Computed values

formula & symmetry & case & method & remark & result \\
\hline
τ-MnAl & P4/mmm & Ge substituting for Al, 1 in 16 & r2SCAN+rVV10 & doubtful & total magnetization of the cell 43.28 μ_B \\
chalcopyrite AlCuS$_{2}$ & I$\bar{4}$2d & Ir incorporated on the Al sublattice ($\mathrm{Ir_{Al}}$), 1 out of 8 & r2SCAN0 & - & total magnetization of the cell 2 μ_B; highest spin magnetic moment among all atomic sites 1.196 μ_B \\
MgLa2GeO6 & R-3 & Sb substituting for Mg, 1 in 7 & TASK & - & total magnetization of the cell 0.997 μ_B; highest spin magnetic moment among all atomic sites 0.228 μ_B \\
VNiO$_{4}$ & C2/c & neutral O monovacancy ($\mathrm{v_{O}}$) (3-fold site), 36-atom simulation cell & optB88-vdW+U & - & total magnetization of the cell 8 μ_B; highest spin magnetic moment among all atomic sites 1.570 μ_B \\